compound; theory; remark; log10 of the forward rate constant in s⁻¹ (200 °C); log10 of the forward rate constant in s⁻¹ (300 °C); log10 of the forward rate constant in s⁻¹ (400 °C); log10 of the backward rate constant in s⁻¹ (300 °C, per site at unit coverages); log10 of the reaction probability per collision from the gas (300 °C)
decomposition of surface-bound SiH(CH3)3 to surface-bound Si(CH3)3 and hydrogen adatom on Ir(111); harmonic transition-state theory on r2SCAN+rVV10//rev-vdW-DF2; "the same calculation in rev-vdW-DF2 missed its lab check on barriers; the path may rise further; it probably has a faster way to split; only an estimate, as no saddle converged"; 10.6; 10.9; 11.1; -2.5; -0.1